First-principles data

At the r²SCAN+rVV10 level, the reaction B-O + NH3 → B-NH2 + H-O of one molecule with one B-O bond in borophosphosilicate glass (BPSG) with 3 B and 2 P atoms per 14 Si atoms (Si28B6P4O75 cell) (at one 1.37 Å bond picked for a low transition state, with the attacked B bonded to 3 O, and the leaving O to 1 B and 1 Si at an angle of 144° to the bond, in the product) (remark: the glass is a bond-switching model) shows a B(attacked)–O(leaving) distance of 2.97 angstrom, a separation between the B under attack and the incoming molecule's N of 1.43 angstrom, a separation between the incoming molecule's N and the transferred H of 1.63 angstrom and an O(leaving)–H(transferred) distance of 1.00 angstrom.